CsHS (I4/m), Bi substituting for S, 1 in 8 | LMBJ | net spin moment of the cell 1 μB | largest spin moment on one atom 0.419 μB
CaMnCl6, V_Cl (q = 0) center in a sheet, 32-atom cell | DFT-PBEsol | net spin moment of the cell 13 μB | largest spin moment on one atom 3.494 μB
cubic Sr2CoTaO6 (Fm-3m), Ir_Co center, 1 in 4 | AM05+U (remark: doubtful: the moment doesn't fit the electron count, so bands are partly filled on this k-mesh) | net spin moment of the cell 11.31 μB | largest spin moment on one atom 3.000 μB
rhombohedral AcFePb2O6 (R3), Ga_Pb center (site 2 of 2), 1 in 6 | DFT-PBEsol (remark: doubtful: the moment doesn't fit the electron count, so bands are partly filled on this k-mesh) | net spin moment of the cell 14.12 μB | largest spin moment on one atom 3.797 μB
monoclinic Mg2Cd2Se3Te (C2), Cu_Cd center, 1 in 8 | DFT-r2SCAN | net spin moment of the cell 1 μB | largest spin moment on one atom 0.348 μB
β′-MoO3, Cd_Mo center (4-fold site), 1 in 8 | DFT-PBEsol (remark: doubtful: the moment doesn't fit the electron count, so bands are partly filled on this k-mesh) | net spin moment of the cell 3.784 μB | largest spin moment on one atom 0.966 μB
monoclinic GeSH2 (Cm), S_Ge (q = 0) center, 36-atom cell | rVV10 (remark: doubtful: it relaxed to a cell whose proportions differ from the given one's by over 8%) | net spin moment of the cell 2 μB | largest spin moment on one atom 0.478 μB
cubic double perovskite Sr2AlTaO6, Pt_Ta center, 1 in 4 | DFT-PBEsol | net spin moment of the cell 0.999 μB | largest spin moment on one atom 0.352 μB
tetragonal YbMnSb2 (P4/nmm), Mo_Mn center, 1 in 8 | DFT-HSE06 (remark: doubtful: the pseudopotential, basis or grid may have caused an error; 4f moments left out) | net spin moment of the cell 4.75 μB | largest spin moment on one atom 4.251 μB
cotunnite-type MnF2 (Pnma), neutral Mn vacancy, 24-atom cell | DFT-PBEsol (remark: not the ground state) | net spin moment of the cell 33 μB | largest spin moment on one atom 4.305 μB
orthorhombic Cd3ZnSn2O8 (Imm2), Al_Sn center, 1 in 4 | WC (remark: doubtful: the run may have ended in a false, metastable or unconverged electronic or spin state) | net spin moment of the cell 0.002 μB | largest spin moment on one atom 0.001 μB
tetragonal KNaAl2Si2 (P4mm), V_Al (q = 0) center, 48-atom cell | DFT (LDA) (remark: doubtful) | net spin moment of the cell 0.000 μB | largest spin moment on one atom 0.000 μB
cubic SiO2 (Im-3m), Ag_Si center, 1 in 8 | DFT (LDA) | net spin moment of the cell 1 μB | largest spin moment on one atom 0.311 μB
4H-SiC (P63mc), Zn substituting for Si (site 2 of 2), 1 in 16 | WC (remark: doubtful: the moment doesn't fit the electron count, so bands are partly filled on this k-mesh) | net spin moment of the cell 0.559 μB | largest spin moment on one atom 0.056 μB
cubic Ba2TiSnO6 (Fm-3m), Ti_i (q = 0) center, 40-atom cell | PBEsol+U | net spin moment of the cell 2 μB | largest spin moment on one atom 1.032 μB
BaLa4FeCu4O13 (P4/m), neutral O vacancy (next to 2 Fe), 46-atom cell | r2SCAN+rVV10 (remark: doubtful) | net spin moment of the cell 6.81 μB
Lu4PtCd (F-43m), neutral Cd interstitial, 24-atom cell | SOGGA | net spin moment of the cell 0.005 μB | largest spin moment on one atom 0.000 μB
monoclinic YScIn2N4 (P2/m), V_N (q = 0) center (next to 3 In, 2 Sc and 1 Y), 32-atom cell | r2SCAN+D3(BJ) (remark: doubtful) | net spin moment of the cell 0.334 μB | largest spin moment on one atom 0.034 μB
Ag3Ga2AlSe6 (I-4), Hg substituting for Ga (site 2 of 3), 1 in 4 | MVS (remark: doubtful: the moment doesn't fit the electron count, so bands are partly filled on this k-mesh) | net spin moment of the cell 0.674 μB | largest spin moment on one atom 0.068 μB
cubic ZrV2O7 (Pa-3), Ti_V center, 1 in 8 | DFT-PBEsol | net spin moment of the cell 1.001 μB | largest spin moment on one atom 0.143 μB
zinc-blende GaN, Ir_Ga center, 1 in 16 | GAM | net spin moment of the cell 1.968 μB | largest spin moment on one atom 1.117 μB
orthorhombic CuCrO2 (Cmcm), Pb_Cu center, 1 in 8 | DFT-r2SCAN (remark: doubtful) | net spin moment of the cell 0.000 μB | largest spin moment on one atom 2.647 μB
trigonal In5GaSe6 (P3m1), Pb_In center (site 2 of 5), 1 in 20 | HSE06+D3(BJ) (remark: doubtful) | net spin moment of the cell 0.500 μB | largest spin moment on one atom 0.092 μB
tetragonal Ba2V2O5 (P4/mmm), Ti_V center, 1 in 8 | DFT-r2SCAN (remark: doubtful: the cells may be in different spin or electronic states, so their differences needn't come from the stated change) | net spin moment of the cell 13 μB